First-principles data

yttrium scandium nitride (Y₂ScN₃) (space group P3̄m1) by r2SCAN → density 5.40 g/cm³, energy above the convex hull of competing phases 52 meV atom⁻¹, energy of cohesion 6.42 eV per atom
barium strontium titanium oxide (BaSr₂Ti₂O₇) (space group I4/mmm), (110) slab by r2SCAN → surface energy per unit area 1.1 J/m^2